BaPu(PO4)2 (space group C2/m) by r²SCAN -> electron density-of-states effective mass 17 m₀, 300 K effective density of conduction-band states NC 1.8e+21 per cm³, energy of the next same-spin conduction band above the lowest conduction band 0.50 eV, energy distance to the bottom of the conduction band of opposite spin 0.93 eV, effective mass of holes 9.0 m₀, density-of-states mass md* for holes 9.0 m₀
AgICl (space group C2/m) by r2SCAN+rVV10 -> average Bader charge of Ag 0.58 e, average Bader charge of I -0.04 e, average Bader charge of Cl -0.54 e